Computed values

We ran DD-r2SCAN on iridium in an interstitial position in m-HfO<sub>2</sub> (net spin 1 μB at charge +2 and 0 μB at charge +1) (remark: such values missed their lab check) and found that its classical (Franck-Condon) emission energy for radiative electron capture at charge +2 is 2.72 eV and its vertical photoionisation energy for electron release from charge state +1 is 4.68 eV.